DFT results

| Crystal | Symmetry | System | Functional | Result |
|---|---|---|---|---|
| monoclinic ordered Mg0.2Zn0.8Se0.6Te0.4 | Cm, monoclinic | - | PET-MAD-S 1.6 (machine-learned potential) | lowest zone-center optical phonon frequency (negative if imaginary) 51.88 cm⁻¹ |
| tetragonal MnFr2I2Cl4 | I4/mmm, tetragonal | under biaxial strain of -1% in the (001) plane | PBEsol | lowest zone-center optical phonon frequency (negative if imaginary) 32.64 cm⁻¹ |
| MgGa2SiN4 | I-42m | +1.5% biaxial strain in the (001) plane | PBEsol | lowest zone-center optical phonon frequency (negative if imaginary) 202.8 cm⁻¹; lattice thermal conductivity (κxx + κyy + κzz)/3 at 300 K 67.84 W m⁻¹ K⁻¹; basal-plane (⊥ c) lattice thermal conductivity at T = 300 K 70.36 W m⁻¹ K⁻¹; phonon thermal conductivity along the c-axis at 300 K 62.79 W m⁻¹ K⁻¹; average κL at 300 K (isotopically pure) 71.81 W m⁻¹ K⁻¹ |
| trigonal Zn3HgCd2O6 | P3m1, trigonal | in the Mg2HgZn3O6 lattice | PBEsol | lowest zone-center optical phonon frequency (negative if imaginary) -47.54 cm⁻¹ |